DFT results

With revPBE, we obtain for orthorhombic BST50 (Pmma) (periodic 2/2 multilayer) a computed band-gap energy of 1.79 eV. Experiment gives Ba0.5Sr0.5TiO3 (alloy, Pm-3m) an optical gap of 3.96 eV (film).

With DFT (LDA), we obtain for a sheet of GeBrI (parallel bilayer, I-on-Ge stacking) an interlayer binding energy of the bilayer of 0.141 J/m².

Calculations on Hf2Ti2CN (P2) (2 + 2 superlattice) with MACE-MPA-0 (machine-learned potential) yield a Hill shear modulus of 90.34 GPa and a VRH-averaged elastic modulus E of 230.5 GPa.

Calculations on trigonal HfZrBr3Cl3 (P31m) (periodic 1/1 multilayer) with PBE+D3(BJ) (remark: doubtful) yield a DOS within ~0.4 eV of EF of 0.308 states/eV per atom.

With DFT-HSE06, we obtain for a sheet of In2SeS (two layers, turned 180°, Se over a hollow) (remark: doubtful) an IP of 6.45 eV.

With PBE+D3(BJ), we obtain for a sheet of WSe2 (two layers, parallel, Se over Se) an IP of 5.04 eV.

Calculations on monoclinic MgZnSSe (Pm) (periodic 1/1 multilayer) with HSE06@PBE yield a computed band-gap energy of 2.85 eV.

Calculations on a sheet of tungsten ditelluride (2L, parallel orientation, Te eclipsing Te) with rev-vdW-DF2 yield an IP of 4.93 eV.

Calculations on monoclinic PdPtSi2 (P21/m) (periodic 3/3 multilayer) with PET-MAD-S 1.6 (machine-learned potential) yield a cell volume per atom of 15.0 A^3/atom.

With optB88-vdW, we obtain for a sheet of molybdenum disulfide a computed band-gap energy of 1.79 eV.

Calculations on tetragonal VCoCuAl (P4mm) with DFT-PBE yield a ρ of 6.683 g/cc, an avg. NN distance rNN of 2.502 angstrom, a length of lattice vector a of 2.759 angstrom, a cell length c of 6.540 angstrom and an average bond length from V to its 14 closest atoms of 2.726 angstrom.

Calculations on tetragonal VGeO4 (P-421m) (periodic 2/2 multilayer) with DFT-PBEsol yield a ρ of 5.405 g/cc, an avg. NN distance rNN of 1.902 angstrom, a length of lattice vector a of 4.430 angstrom, a cell length c of 5.873 angstrom, an average bond length from V to its 6 closest atoms of 1.917 angstrom and an average bond length from Ge to its 6 closest atoms of 1.904 angstrom.

Calculations on monoclinic Ni3Sn2Sb2 (Cm) with DFT-PBE yield a computed band-gap energy of 0.00 eV.

With LDA (VWN), we obtain for hexagonal molybdenum mononitride (P63/mmc) a DOS within ~0.4 eV of EF of 0.402 states/eV per atom.

Calculations on a sheet of Bi2Te2Se (2L, parallel orientation, Te eclipsing Te) with PBE+D3(BJ) yield a CBM depth below vacuum of 4.47 eV.

With DFT-r2SCAN, we obtain for orthorhombic MnCoPt2Pd2Ni2 (Pmmm) (periodic 1/1 multilayer) a DOS within ~0.4 eV of EF of 0.681 states/eV per atom, an electron spin polarization in an energy window around EF of -44.15 % and a maximum local spin moment of 3.948 μB.